DFT results

- free-standing HfO2 slab (parent phase: monoclinic P21/c, orientation: (001), cation layers: 6), 2×1 cell, bare, doped with 2 Dy for Hf and 1 O vacancy per 53 Å² cell, dopants in the middle layers: one-shot HSE06 on r2SCAN+rVV10 orbitals and geometries (remark: not checked against measurements) solution energy per Dy from bixbyite-type (C-type) Dy2O3, precipitating monoclinic HfO2 0.786 eV per Dy